Crystal, System, Method, Remark, Result
isolated system of one neutral phosphorus atom and one neutral cobalt atom, "head-on impact, CM-frame energies, lowest electronic state obtained", scalar-relativistic PBE0, not checked against measurements, distance of closest approach (at 1 eV) 1.592 Å; distance of closest approach (at 3 eV) 1.505 Å; distance of closest approach (at 10 eV) 1.330 Å; distance of closest approach (at 30 eV) 1.118 Å; distance of closest approach (at 100 eV) 0.877 Å; distance of closest approach (at 300 eV) 0.680 Å
indium(III) antimonide, arsenic-for-indium substitution, HSE06, a charge may not be stable; a lower state may be missing; this method missed its lab check, highest stable charge 2 e